Simulation summary

crystal, space group, system, method, remark, result
Hf2Ge(101) surface, I4/mcm, 4.1 Å thick, PBEsol, -, surface energy 2.14 J/m2
MnCo2Ge, Fm-3m, "In substituting for Ge, 1 in 8", N12, doubtful: it includes the strain energy of another functional's geometry, substitution energy 1.51 eV
MnRuNiGa, F-43m, -, HSE06, -, calculated band gap 0.00 eV
PdNb2Si2(100) surface, P4/mbm, 12.8 Å thick, PBEsol, -, density of states within about 0.2 eV of the Fermi level 0.745 states/eV per atom
In4AuPdSr2, Amm2, "substitutional Pt impurity at the Pd site (Pt(Pd)), substituted fraction x = 1/4", PBEsol, -, density of states within about 0.4 eV of the Fermi level 0.410 states/eV per atom
Cd2In2O5, R3m, -, r2SCAN+D3(BJ), -, electron effective mass 0.14 m_e
SrMgPd5P2, P4/mmm, "neutral Mg-on-P antisite, 36-atom cell, from the pure elements", HSE06, doubtful: it includes the strain energy of another functional's geometry, formation energy 1.45 eV
Ag2Pd2Sr7, Imm2, "neutral Ag-on-Sr antisite (Ag(Sr)) (next to 3 Ag), periodic cell with 33 atoms", WC, -, density of states within about 0.4 eV of the Fermi level 0.541 states/eV per atom
AgPdSr2, P4/mmm, "substitutional Mg impurity at the Sr site (Mg(Sr)), substituted fraction x = 1/16", PBEsol, -, density of states within about 0.4 eV of the Fermi level 0.458 states/eV per atom
PtPdCaGe2, I-4m2, "substitutional Au impurity at the Pd site (Au(Pd)), substituted fraction x = 1/5", HSE06, -, substitution energy 1.00 eV
MoLu2O6, I-42m, -, PBEsol, -, volume 13.3 Å³/atom
Na3Ba3PBi2(10-10) surface, P-62m, 14.5 Å thick, HISS, doubtful: it includes the strain energy of another functional's geometry, surface energy 0.60 J/m2